compound & system & functional & remark & adsorption energy with surface reaction, referenced to the gas-phase molecule (exothermic negative) [eV] \\
\hline
NH$_{2}$ adsorbed on the amorphous HfO$_{2}$ surface carrying 6.7 OH per square nanometre & coverage 0.84 per nm², reacted: NH3 (with H from the surface, on Hf) & r2SCAN+rVV10 & not checked against measurements; one small patch, and a learned potential made the glass; other products may be lower & -1.15 \\
AlMeCl2 adsorbed on Si(100)-(2×1), with one Cl on each dimer atom & coverage 0.85 per nm², reacted: split into AlCl3 (with Cl from the surface, unbound) and CH3 (on Si), 1 Al-C bond opened & ωB97M-V//r2SCAN+rVV10 & not checked against measurements; counts from the monomer, though the vapour can be largely dimers; other products may be lower & -1.09 \\
HCOOH on the clean bixbyite Y$_{2}$O$_{3}$(111) surface & coverage 0.52 per nm², reacted: split into CHO2 (on Y) and H (on O), 1 O-H bond opened & HSE06-D3//r2SCAN+rVV10 & other products may be lower & -3.43 \\
InMe3 adsorbed on fluorinated monoclinic ZrO2(-111), with 18.0 F per nm² & coverage 0.75 per nm², reacted: split into InC2H6 (on F) and CH3 (on Zr), 1 In-C bond opened & RPBE-D3//r2SCAN+rVV10 & not checked against measurements; the surface is metastable, as it has a lower form; other products may be lower & -0.75 \\